formula	space group	system	method	remark	static k value
NaAsSe2	R-3m	-	GGA-PBEsol	-	66.0
Mg3CdTeS3	R3m	-1% axial strain in the [11-20] direction	r²SCAN	-	7.4
CdZn2Se3	Imm2	at 4 GPa	GGA-PBEsol	doubtful	10.0
LiAgTa2O6	R3	-	GGA-PBEsol	doubtful: two programs disagree under PBEsol	60.1